With SOGGA, we obtain for PdPt₃Se₄ [C2/m] a density of states within about 0.2 eV of the Fermi level of 0.491 states/eV per atom.
Calculations on HfZrWC₂ [R3m] with HSEsol yield a density of states within about 0.2 eV of the Fermi level of 0.224 states/eV per atom.
Calculations on SnPtS₄ [P2/m] with PBEsol yield a density of states within about 0.2 eV of the Fermi level of 0.110 states/eV per atom, a shear modulus (Hill average) of 24.89 GPa, a Young's modulus (Hill average) of 68.54 GPa, a Poisson's ratio (Hill average) of 0.377, a longitudinal speed of sound in a polycrystal of 4.524 km/s and a transverse speed of sound in a polycrystal of 2.010 km/s.
Calculations on Nb2WMo [F-43m] with r2SCAN yield a density of states within about 0.2 eV of the Fermi level of 0.632 states/eV per atom and a mean Fermi velocity of 7.545 10⁵ m/s.
Calculations on Sr2Al3 [Fdd2] (on the lattice of Ca2Al3) with r2SCAN yield a density of states within about 0.2 eV of the Fermi level of 0.544 states/eV per atom.
With PBEsol, we obtain for Pt₂AgZn [Pmm2] a density of states within about 0.2 eV of the Fermi level of 0.407 states/eV per atom, a mean Fermi velocity of 6.325 10⁵ m/s, a shear modulus (Hill average) of 48.40 GPa, a Young's modulus (Hill average) of 133.8 GPa, a Drude plasma energy (mean over directions) of 5.894 eV and a resistivity times mean free path, ρλ (mean over directions) of 10.83 10⁻¹⁶ Ω m².
With r²SCAN+rVV10, we obtain for Al2C [P-3m1] a density of states within about 0.2 eV of the Fermi level of 0.137 states/eV per atom.
With r2SCAN, we obtain for Mn₃FeNi₂ [P4/mmm] (-3% isotropic strain within the (110) plane) a density of states within about 0.2 eV of the Fermi level of 0.498 states/eV per atom, a spin polarisation near the Fermi level of -52.00 %, a largest spin moment on one atom of 3.669 μB, an energy relative to the unstrained cell of 62.74 meV/atom and a mean in-plane stress, positive in tension of -17.38 GPa.
Calculations on AuCu₃ [P6₃/mmc] (lattice parameters set to PdCu₃ values) with r2SCAN yield a density of states within about 0.2 eV of the Fermi level of 0.304 states/eV per atom.
Calculations on TaTi₃Si₄ [Pm] with r2SCAN yield a density of states within about 0.2 eV of the Fermi level of 0.469 states/eV per atom.
Calculations on BaOs2O6 [P-31m] with PBEsol yield a density of states within about 0.2 eV of the Fermi level of 0.528 states/eV per atom, a shear modulus (Hill average) of 30.73 GPa, a Young's modulus (Hill average) of 83.49 GPa, an elastic constant C11 of 198.1 GPa, an elastic constant C12 of 138.6 GPa and an elastic constant C13 of 61.52 GPa.
With r2SCAN, we obtain for Zn₃InAl [P6₃mc] (remark: doubtful: the k-mesh, or the interpolation on it, may be too coarse) a density of states within about 0.2 eV of the Fermi level of 0.333 states/eV per atom.